Li2 Mn1 O2 (space group #71) | r2SCAN+rVV10 | maximum local magnetic moment: 4.01 μ_B | saturation magnetisation μ_0M_s: 1.11 T
Co1 Fe1 Si1 (space group #164) | r2SCAN+rVV10 | maximum local magnetic moment: 2.91 μ_B | saturation magnetisation μ_0M_s: 1.10 T | absolute DOS spin polarization at EF: 100 % | energy by which FM order is favored over the best competing order: 72 meV per magnetic atom
Eu4Ti3O10 (space group I4/mmm) | DFT-r2SCAN (remark: the magnetic order is undecided) | maximum local magnetic moment: 6.70 μ_B | saturation magnetisation μ_0M_s: 1.54 T | absolute DOS spin polarization at EF: 84 % | energy by which FM order is favored over the best competing order: 1 meV per magnetic atom
ScMnSb2 (space group P-3m1) | DFT-r2SCAN | maximum local magnetic moment: 4.00 μ_B | saturation magnetisation μ_0M_s: 0.49 T | absolute DOS spin polarization at EF: 70 % | energy by which FM order is favored over the best competing order: 56 meV per magnetic atom